{"compound": "WMoSe4", "system": "nanosheet, biaxially strained in plane by +4%", "method": "PBE", "remark": "without LO-TO splitting", "highest phonon wavenumber at q = 0 (without LO–TO splitting) [cm-1]": 317}